DFT-r2SCAN gives a Ga atom (bonded to 4 O; 3.70 Å from the defect) at an O vacancy (charge 0; the missing O was bonded to 1 In and 2 Ga; nearest metals In at 1.5 Å, Ga at 1.8 Å, Ga at 2.5 Å, Ga at 3.4 Å and Ga at 3.7 Å) in In-Ga-O in the amorphous phase (In:Ga at. ratio 1:5) (remark: not checked against measurements; a learned potential made the glass; with the core hole its sign may differ) a ΔEB(Ga 1s, initial state) with respect to the pristine-film Ga average of 0.29 eV and a Ga 1s BE shift (initial state only, same atom, defective minus pristine) of 0.08 eV.